Computed values

When BaSeS2 (P-42_1m, no. 113) is calculated with r2SCAN+rVV10, the bulk modulus is 42 GPa.

We ran DFT (r2SCAN) on TaNb8Ge (R-3m, no. 166) and found that its bulk modulus is 177 GPa.

We ran DFT (r2SCAN) on Sc2Nb3Mn9Al (C2, no. 5) and found that its bulk modulus is 86 GPa.

When LaBiFe2O6 (R3, no. 146) is calculated with DFT (r2SCAN), the bulk modulus is 140 GPa.

We ran r2SCAN+rVV10 on Sr2ScO3Cl (P4/nmm, no. 129) and found that its bulk modulus is 86 GPa.

We ran r2SCAN+U on NiGe(BO3)2 (R-3, no. 148) and found that its bulk modulus is 193 GPa.

When LiNbFeAl (F-43m) is calculated with DFT (r2SCAN), the bulk modulus is 122 GPa.

We ran DFT (r2SCAN) on Co6Pd3C (Fmmm) and found that its bulk modulus is 190 GPa.

When Fe2OCl4 (Cmc21) is calculated with r2SCAN+U+rVV10, the bulk modulus is 20 GPa.

When Li2CuVO4 (Pmn2_1, no. 31) is calculated with r2SCAN+U, the bulk modulus is 86 GPa.

We ran r2SCAN+U on lammerite (Cu3(AsO4)2) and found that its bulk modulus is 113 GPa.

We ran DFT (r2SCAN) on Ca3ScTiO6 (R-3c, no. 167) and found that its bulk modulus is 123 GPa.

When MnReN2 (R3m, no. 160) is calculated with DFT (r2SCAN), the bulk modulus is 231 GPa.

When Ti4MoNi3 (Cmmm, no. 65) is calculated with DFT (r2SCAN), the bulk modulus is 169 GPa.

When TiTaN (P3m1) is calculated with DFT (r2SCAN), the bulk modulus is 249 GPa.

We ran r2SCAN+rVV10 on MgHg3Te4 (P-43m, no. 215) and found that its bulk modulus is 42 GPa.

When GeSb2Po2Te2 (R-3m) is calculated with r2SCAN+D4, the bulk modulus is 31 GPa.

We ran DFT (r2SCAN) on MnPd2Pt2 (C2/m, no. 12) and found that its bulk modulus is 196 GPa.

We ran DFT (r2SCAN) on Ca2TiVN4 (R-3m) and found that its bulk modulus is 196 GPa.

When CoAl3O6 (R32, no. 155) is calculated with DFT (r2SCAN), the bulk modulus is 261 GPa.

We ran DFT (r2SCAN) on Tc2ZnSi3 (Amm2, no. 38) and found that its bulk modulus is 219 GPa.

We ran DFT (r2SCAN) on Mo6Co5Si7 (Ama2, no. 40) and found that its bulk modulus is 271 GPa.

When Ba2Mn2Fe7GaO16 (Pc, no. 7) is calculated with r2SCAN+U, the bulk modulus is 115 GPa.

When Cr4NbW2O14 (P4_2nm, no. 102) is calculated with r2SCAN+U, the bulk modulus is 234 GPa.